trigonal Br6 Ge1 Tl1 Y1 [P312], (11-20) facet, 7.2 Å slab | DFT-PBEsol | surface energy per unit area 0.16 J m⁻²
hexagonal intermetallic La<sub>3</sub>RhAg<sub>2</sub>In<sub>3</sub> [P-62m] | optPBE-vdW (remark: doubtful: it includes the strain energy of another functional's geometry) | enthalpy of formation -0.53 eV atom⁻¹
monoclinic zinc vanadium oxide ZnV<sub>2</sub>O<sub>6</sub> [C2] | DFT-PBEsol | enthalpy of formation -2.19 eV atom⁻¹
tetragonal As3 Cu2 O1 U2 [P4/nmm], Si atom occupying an As lattice site (site 3 of 3), 16.7% Si substitution | DFT-PBEsol | cell length a 3.850 Å | unit-cell parameter c 17.48 Å | avg. dopant–NN distance (4 neighbors) 2.421 Å | volume change per atom -1.029 %
cubic yttrium indium carbide Y<sub>6</sub>In<sub>2</sub>C [Fm-3m], (111) facet, 16.8 Å slab | HISS | calculated band gap 0.00 eV
InAuNiSn [C2/m], (010) surface, 4.1 Å film | DFT-HSE06 (remark: doubtful: it includes the strain energy of another functional's geometry) | surface energy per unit area 0.94 J m⁻²
tetragonal intermetallic Ta<sub>5</sub>VMo<sub>4</sub> [P4/mmm], (110) facet, 4.5 Å slab | r2SCAN+SOC (remark: doubtful: it includes the strain energy of another functional's geometry) | surface energy per unit area 2.85 J m⁻²
monoclinic I2 P1 Sb1 Zn2 [Pm] | rev-vdW-DF2 | mean atomic volume 30.7 Å³/atom
hexagonal intermetallic Pd<sub>6</sub>InBi<sub>2</sub> [P-62m], (10-10) facet, 19.5 Å slab | DFT-HSE06 | calculated band gap 0.00 eV
tetragonal intermetallic Mg<sub>2</sub>ZrRh [P4mm], (110) facet, 6.9 Å slab | DFT-r2SCAN | mean distance to the closest neighbouring atom 2.775 Å | slab thickness between the outermost nuclei 4.692 Å | minimum nearest-neighbour distance 2.574 Å
monoclinic Ge1 S1 Se1 [Pc] | TM (remark: doubtful: it includes the strain energy of another functional's geometry) | enthalpy of formation -0.35 eV atom⁻¹
Ga6NP5 [P3m1], neutral P vacancy (site 3 of 5), 48-atom cell | DFT-r2SCAN | mean outward displacement of first-shell atoms from the defect site -0.098 Å | largest displacement of a host atom 0.391 Å
Mg4CuZn, (100) film, about 13 Å thick | DFT (LDA) | DOS near E<sub>F</sub> (about ±0.2 eV) 0.394 states/eV per atom
tetragonal mercury zinc telluride HgZn<sub>2</sub>Te<sub>3</sub> [I-4m2] | DFT-PBEsol | enthalpy of formation -0.31 eV atom⁻¹
orthorhombic hafnium cobalt germanide Hf<sub>2</sub>CoGe<sub>2</sub> [Cmmm], Ir atom occupying a Co lattice site, 1 out of 6 | DFT-r2SCAN | cell length a 8.853 Å | cell length b 8.853 Å | unit-cell parameter c 4.185 Å | avg. dopant–NN distance (4 neighbors) 2.503 Å | volume change per atom 0.826 %
monoclinic ordered InGaS<sub>2.5</sub>Se<sub>0.5</sub> [C2] | sX-LDA | calculated direct band gap 0.697 eV
Al8N7P [Cm], neutral N vacancy (site 6 of 7), 32-atom cell | DFT-PBEsol (remark: doubtful: the moment doesn't fit the electron count, so bands are partly filled on this k-mesh) | total spin magnetic moment of the cell 0.750 Bohr magnetons | maximum local spin moment 0.042 Bohr magnetons
InAl5Sb6 [Pm], neutral In vacancy, 48-atom cell, from the pure elements | DFT-PBEsol (remark: doubtful) | formation enthalpy 2.16 eV
triclinic ordered LiGaSTe<sub>0.25</sub>Se<sub>0.75</sub> [P1] | DFT-PBEsol | mean atomic volume 22.0 Å³/atom
Hf2TaSe6, neutral Hf vacancy in a sheet, 27-atom cell | r2SCAN+SOC (remark: doubtful) | DOS near E<sub>F</sub> (about ±0.4 eV) 0.291 states/eV per atom
monoclinic copper zinc gallium sulfide Cu<sub>2</sub>ZnGa<sub>2</sub>S<sub>5</sub> [Cm] | DFT-r2SCAN | optical transition energy (median) 5.905 eV
NaCl-type GaP, (001) facet, 7.6 Å slab | PBEsol+D3(BJ) | work function 5.02 eV; vs lab value: GaP (F-43m): work function 4.8 eV
tetragonal intermetallic Sc<sub>4</sub>PtIn<sub>3</sub> [P4/mmm], (110) facet, 11.4 Å slab | AM05 (remark: doubtful: it includes the strain energy of another functional's geometry) | surface energy per unit area 1.19 J m⁻²
orthorhombic cesium aluminum selenide CsAlSe<sub>2</sub> [Ama2], (110) facet, 13.8 Å slab | DFT-HSE06 | mean distance to the closest neighbouring atom 2.648 Å | slab thickness between the outermost nuclei 13.02 Å | minimum nearest-neighbour distance 2.206 Å
K2MnGeF6 [R-3], In substituting for Ge, 1 in 4 | DFT-PBEsol | ΔE<sub>sub</sub> -0.18 eV
tetragonal Cl1 I5 Rb2 W1 [I4mm] | mBEEF | enthalpy of formation -0.93 eV atom⁻¹
monoclinic ordered PbS<sub>0.2</sub>Te<sub>0.8</sub> [C2/m], (010) facet, 4.5 Å slab | DFT-HSE06 | calculated band gap 1.59 eV
stannite-type Cu<sub>2</sub>ZnSiTe<sub>4</sub>, Ta atom occupying a Cu lattice site, 1 out of 10 | SOGGA (remark: doubtful: the moment doesn't fit the electron count, so bands are partly filled on this k-mesh) | total spin magnetic moment of the cell 1.233 Bohr magnetons | maximum local spin moment 0.516 Bohr magnetons
trigonal Ba1 I1 O6 Rh1 [P312], neutral H at an interstitial site, cell size N<sub>atoms</sub> = 27 | DFT-HSE06 | calculated energy of the lowest unoccupied state relative to the highest occupied state 1.478 eV | total spin magnetic moment of the cell 1 Bohr magnetons | maximum local spin moment 0.167 Bohr magnetons
trigonal actinium oxide Ac<sub>2</sub>O<sub>3</sub> [P-3m1] | DFT-r2SCAN | cell length a 4.095 Å | unit-cell parameter c 6.314 Å; vs lab value: a = 4.078 Å (hexagonal)
tetragonal intermetallic MgTiNi [P4/nmm] | PET-OMat-S (machine-learned potential) | enthalpy of formation -0.26 eV atom⁻¹
Ba2CdB2O6, (100) film, about 8 Å thick, with Pb for the outermost Ba | PBEsol+SOC | VBM depth below vacuum 5.58 eV